With r²SCAN, we obtain for Sc₆Mg₂N (#225) a width of the energy window where the principal components of Re ε differ in sign of 0.00 eV, a C* of 14, a CIELAB lightness of 77, a CIE a* of 6, a CIE b* of 13 and a minimum principal-axis plasma energy ħω_p,min of 1.81 eV. Calculations on a (111)-oriented NbMo₇ surface (#225) with r²SCAN (remark: perhaps lowered by a distortion) yield a surface energy σ of 2.35 J/m2.